{"compound": "anatase (titanium dioxide)", "system": "external pressure of 6 GPa", "method": "DFT (PBE)", "enthalpy relative to the fluorite structure [meV/atom]": -223.4}
{"compound": "NbO2 (niobium dioxide)", "space_group": "I4_1/amd", "system": "external pressure of 6 GPa", "method": "WC", "remark": "doubtful: it includes the strain energy of another functional's geometry", "enthalpy relative to the fluorite structure [meV/atom]": -121.8}